Simulation summary

Compound, Case, Theory, Remark, "Energy cost of removal at the easiest site found, with any ligands abstracted from the surface [eV]"
"initially unpassivated silicon (111), 2×2 adatom model with rest atoms, after adsorbing 3.9 hydrogen atoms per nm²", "removal of one surface atom as SiH(g), surface unit cell of 1.53 nm²", rev-vdW-DF2//r2SCAN+rVV10, not checked against measurements; an upper bound, 4.79
"Cu(110) slab, initially bare, with O surface coverage of 11.2 atoms per square nanometre", "removal of one surface atom as Cu(g), surface unit cell of 0.72 nm²", RPBE//r2SCAN+rVV10, "not checked against measurements; a rebuilt layer, which a real surface needn't reach; an upper bound; r2SCAN+rVV10's magnetism here may be an artefact", 3.48